DFT results

TlGaSTe (P3m1, #156) was studied in DFT (LDA), where its mean density of states in a window of roughly ±0.2 eV centred on E_F equals 0.114 states/eV per atom.

Within SCAN, Ca2AgAuAs2 (P-6m2) is found to have a mean density of states in a window of roughly ±0.2 eV centred on E_F of 0.033 states/eV per atom.

La2NBi (P4/nmm, #129) was studied in PBEsol+SOC, where its mean density of states in a window of roughly ±0.2 eV centred on E_F equals 0.144 states/eV per atom.

Ti3Ru (Fm-3m, #225) was studied in r2SCAN+SOC, where its mean density of states in a window of roughly ±0.2 eV centred on E_F equals 0.694 states/eV per atom, its largest local spin magnetic moment μ_spin equals 1.236 μB, its maximum absolute local orbital moment equals 0.020 μB and its energy difference ΔE with respect to the Immm phase equals 71.70 meV atom⁻¹.

Co4PtNi4 (I4/mmm, #139) (uniaxially strained by +1.2% along [100]) was studied in DFT-PBEsol, where its mean density of states in a window of roughly ±0.2 eV centred on E_F equals 0.970 states/eV per atom, its spin polarization near E_F equals -61.86 %, its largest local spin magnetic moment μ_spin equals 1.683 μB, its E(ε) − E(0) equals 1.400 meV atom⁻¹ and its σ_uniaxial (tensile > 0) equals 3.452 GPa.

NiPd4In (Cmmm, #65) (under 3 GPa) was studied in HISS (remark: doubtful: it relaxed to a cell whose proportions differ from the given one's by over 8%), where its mean density of states in a window of roughly ±0.2 eV centred on E_F equals 0.239 states/eV per atom, its spin polarization near E_F equals 0.51 % and its largest local spin magnetic moment μ_spin equals 0.982 μB.

LaPb (Pm-3m, #221) was studied in WC, where its mean density of states in a window of roughly ±0.2 eV centred on E_F equals 1.421 states/eV per atom and its mean Fermi speed equals 3.860 10⁵ m/s.

Within DFT-HSE06, hexagonal tungsten carbide (ε_biax = +0.75% in the (11-20) plane) is found to have a mean density of states in a window of roughly ±0.2 eV centred on E_F of 0.085 states/eV per atom, an E(ε) − E(0) of 3.491 meV atom⁻¹ and an average in-plane normal stress (+ tensile, − compressive) of 7.247 GPa.

HfPdP (P-62m, #189) was studied in DFT-PBEsol, where its mean density of states in a window of roughly ±0.2 eV centred on E_F equals 0.552 states/eV per atom.

Within DFT-HSE06, VPtSe2Te2 (P-3m1) is found to have a mean density of states in a window of roughly ±0.2 eV centred on E_F of 0.217 states/eV per atom, a spin polarization near E_F of 25.08 % and a largest local spin magnetic moment μ_spin of 1.934 μB.

Within DFT-r2SCAN, BaSn5 (P6/mmm) (remark: doubtful) is found to have a mean density of states in a window of roughly ±0.2 eV centred on E_F of 0.392 states/eV per atom.

Within DFT-PBEsol, Na2CuSnCl6 (R3) is found to have a mean density of states in a window of roughly ±0.2 eV centred on E_F of 0.187 states/eV per atom, a G_VRH of 11.85 GPa, a Young's modulus (Voigt–Reuss–Hill average) of 31.96 GPa, a C11 of 50.70 GPa, a C12 of 27.24 GPa and a C13 of 27.49 GPa.

Within SCAN+rVV10, Ni2Cu3 (Immm, #71) is found to have a mean density of states in a window of roughly ±0.2 eV centred on E_F of 0.860 states/eV per atom and a largest local spin magnetic moment μ_spin of 0.440 μB.

Cr7Ni (Im-3m, #229) was studied in TASK (remark: doubtful), where its mean density of states in a window of roughly ±0.2 eV centred on E_F equals 0.455 states/eV per atom, its spin polarization near E_F equals 62.33 % and its largest local spin magnetic moment μ_spin equals 2.967 μB.

CoPdAs (P4/nmm) was studied in DFT-r2SCAN, where its mean density of states in a window of roughly ±0.2 eV centred on E_F equals 0.210 states/eV per atom.

Ti5Cu3Ga2 (P3m1) was studied in DFT-PBEsol, where its mean density of states in a window of roughly ±0.2 eV centred on E_F equals 0.810 states/eV per atom, its spin polarization near E_F equals -1.62 % and its largest local spin magnetic moment μ_spin equals 0.176 μB.

Within DFT-PBEsol, MnGa2Al6 (P-62m, #189) (uniaxially strained by -1% along [0001]) is found to have a mean density of states in a window of roughly ±0.2 eV centred on E_F of 0.319 states/eV per atom, an E(ε) − E(0) of 0.579 meV atom⁻¹ and a σ_uniaxial (tensile > 0) of -1.112 GPa.

B19 MoRh (Pmma, #51) (ε_biax = +2% in the (100) plane) was studied in vdW-DF3-opt2, where its mean density of states in a window of roughly ±0.2 eV centred on E_F equals 0.874 states/eV per atom and its mean Fermi speed equals 4.545 10⁵ m/s.

Within AM05, Ti2NiLi5 (I4/mmm, #139) (at the lattice parameters of Ti2NiZn5) is found to have a mean density of states in a window of roughly ±0.2 eV centred on E_F of 0.973 states/eV per atom.

Al2B3As3Sb2 (Imm2) was studied in SCAN+rVV10, where its mean density of states in a window of roughly ±0.2 eV centred on E_F equals 0.055 states/eV per atom.

NiPdSn8 (C222, #21) was studied in r2SCAN+rVV10, where its mean density of states in a window of roughly ±0.2 eV centred on E_F equals 0.346 states/eV per atom.

Pt2Mg3 (P-3m1) was studied in AM05, where its mean density of states in a window of roughly ±0.2 eV centred on E_F equals 0.374 states/eV per atom, its G_VRH equals 40.94 GPa, its Young's modulus (Voigt–Reuss–Hill average) equals 107.2 GPa, its C11 equals 143.6 GPa, its C12 equals 71.77 GPa and its C13 equals 57.07 GPa.

Within DFT-PBEsol, Au6Si (P4/mmm) (remark: doubtful) is found to have a mean density of states in a window of roughly ±0.2 eV centred on E_F of 0.329 states/eV per atom.

Within DFT-PBEsol, PdPt2Sb2 (R-3m, #166) (uniaxially strained by -1% along [11-20]) is found to have a mean density of states in a window of roughly ±0.2 eV centred on E_F of 0.365 states/eV per atom, an E(ε) − E(0) of 0.377 meV atom⁻¹ and a σ_uniaxial (tensile > 0) of -0.632 GPa.